Simulation summary

We ran PBEsol ΔSCF on r2SCAN+rVV10 geometries on a C atom (in C6H15HfN2; bonded to H, N, C and Hf) of the adsorbed product of the step O-Hf(NEtMe)3* → O-Hf(NEtMe)(NMeCHMe)* + HNEtMe (earlier: Hf(NEtMe)4 binds at O-H and loses NEtMe as HNEtMe) on hydroxylated monoclinic HfO2(-111), with 2.3 terminal OH and 2.3 bridging OH per nm² (coverage 0.76 per nm²) (remark: not checked against measurements; the product may have lower forms) and found that its core-level C 1s binding-energy shift (relative to C bonded to 2 H, N and C in gaseous Hf(NEtMe)4) is -2.04 eV.
We ran r2SCAN ΔSCF on r2SCAN+rVV10 geometries on a C atom (bonded to 2 H, N and C) of intact adsorbed BuNH2 on bare Ru(0001) (coverage 0.99 per nm²) (remark: not checked against measurements) and found that its core-level C 1s binding-energy shift (relative to C bonded to 2 H, N and C in gaseous BuNH2, after adding the adsorbate-free surface's work function) is -0.29 eV, its initial-state part of the C 1s shift (relative to C bonded to 2 H, N and C in gaseous BuNH2, after adding the adsorbate-free surface's work function) is 1.99 eV and its final-state (screening) part of the C 1s shift (relative to C bonded to 2 H, N and C in gaseous BuNH2, after adding the adsorbate-free surface's work function) is -2.28 eV.
We ran HSE06 ΔSCF on r2SCAN+rVV10 geometries on a C atom (in C8H20HfN2; bonded to 2 H, N and C; one of 4 alike) of the adsorbed product of the step O-H* + O-Hf(NEt2)3* → (O)2Hf(NEt2)2* + HNEt2 (earlier: Hf(NEt2)4 binds at O-H and loses NEt2 as HNEt2) on amorphous SiO₂ surface with OH at an areal density of 4.1 nm⁻² (surface coverage 0.69 nm⁻²) (remark: not checked against measurements; one small patch, and a learned potential made the glass; the surface is metastable, as it has a lower form; the product may have lower forms) and found that its core-level C 1s binding-energy shift (relative to C bonded to 2 H, N and C in gaseous Hf(NEt2)4) is -0.01 eV.
We ran HSE06 ΔSCF on r2SCAN+rVV10 geometries on a C atom (bonded to 3 H and C) of intact adsorbed acetic acid on amorphous Al₂O₃ with 7.2 F atoms/nm² (surface coverage 0.90 nm⁻²) (remark: not checked against measurements; one small patch, and a learned potential made the glass; the surface is metastable, as it has a lower form) and found that its core-level C 1s binding-energy shift (relative to C bonded to 3 H and C in gaseous AcOH) is 1.15 eV.